DFT results

formula; case; functional; remark; excess activation energy of vacancy-mediated hopping over Ru's own (hop barrier difference less vacancy binding) [eV]
Au at an Ru site in a-Ru80P20; mean over sites; r2SCAN meta-GGA; "this method missed its lab check; a learned potential made the glass; sites were chosen for an easy hop of the host's atom"; -0.77
Ta at an Ru site in a-Ru50Ta50; mean over sites; r2SCAN meta-GGA; "this method missed its lab check; a learned potential made the glass; only 1 site gave a value; sites were chosen for an easy hop of the host's atom"; -0.32